[rev-vdW-DF2] antiparallel bilayer of GaSe-type InS on ZrSe2 in AbC CbbC stacking, sites lettered from the bottom, anions in capitals, strained to a common lattice (remark: not checked against measurements; sensitive to the choice of valence shells): energy relative to AbC AccA stacking = 79.25 meV per unit cell, perpendicular distance between facing atomic planes of neighbouring layers = 3.603 Å
[HSE06-D3(BJ) on r2SCAN+rVV10 geometries] bilayer of GaSe-type GaInSe2 (Se-In-Ga-Se from the bottom) on SnSe2 in AbC CbbC stacking, sites lettered from the bottom, anions in capitals, strained to a common lattice (remark: not checked against measurements; sensitive to the layer spacing, which this method didn't relax): energy relative to AbC AccA stacking = 125.65 meV per unit cell
[HSE06-D3(BJ) on r2SCAN+rVV10 geometries] bilayer of GaSe-type Ga2SSe (S-Ga-Ga-Se from the bottom) on SnS2 midway between AbC AccA and AbC BaaB stacking, sites lettered from the bottom, anions in capitals, strained to a common lattice (remark: not checked against measurements; sensitive to the layer spacing, which this method didn't relax): energy relative to AbC AccA stacking = 21.83 meV per unit cell
[optB86b-vdW] bilayer of GaSe-type GaInS2 (S-Ga-In-S from the bottom) on SnSe2 in AbC BaaB stacking, sites lettered from the bottom, anions in capitals, strained to a common lattice (remark: not checked against measurements; sensitive to the choice of valence shells): energy relative to AbC AccA stacking = 0.17 meV per unit cell, perpendicular distance between facing atomic planes of neighbouring layers = 3.062 Å
[r2SCAN+rVV10] bilayer of GaSe-type Ga2SeTe (Te-Ga-Ga-Se from the bottom) on SnSe2 in AbC BaaB stacking, sites lettered from the bottom, anions in capitals, strained to a common lattice (remark: not checked against measurements; rough, as the gap is nearly or fully closed): energy relative to AbC AccA stacking = 14.11 meV per unit cell, perpendicular distance between facing atomic planes of neighbouring layers = 3.392 Å, electrostatic potential step Δφ across the slab (vacuum above minus below) = -130.8 mV, interlayer shear mode (SM) frequency for rigid layers = 12.2 cm-1, ω_LBM (rigid layers) = 23.2 cm-1, electron transfer from the bottom layer to the top layer = -6.49 ×10¹² cm⁻²
[r2SCAN+rVV10] antiparallel bilayer of GaSe-type AlSe on HfSe2 with its upper layer shifted 1/6 of the cell's long diagonal from AbC CbbC stacking, sites lettered from the bottom, anions in capitals, strained to a common lattice, AbC AccA is at 1/3 (remark: not checked against measurements): energy relative to AbC AccA stacking = 43.53 meV per unit cell, perpendicular distance between facing atomic planes of neighbouring layers = 3.578 Å, electrostatic potential step Δφ across the slab (vacuum above minus below) = 103.5 mV
[HSE06-D3(BJ) on r2SCAN+rVV10 geometries] antiparallel bilayer of GaSe-type AlS on PtS2 in AbC CbbC stacking, sites lettered from the bottom, anions in capitals, strained to a common lattice (remark: not checked against measurements; sensitive to the layer spacing, which this method didn't relax): energy relative to AbC AccA stacking = 113.44 meV per unit cell